DFT results

Within r2SCAN, Co4Fe3Si [P4/mmm] is found to have a formation energy of -0.3 eV per atom.
Arsenic at the selenium position in δ-gallium monoselenide [P6_3mc] was studied in r²SCAN+rVV10, against HSE06's band edges, where its defect's acceptor level, above the valence-band top equals 0.09 eV and its defect's deepest level, from the nearer band edge equals 0.09 eV.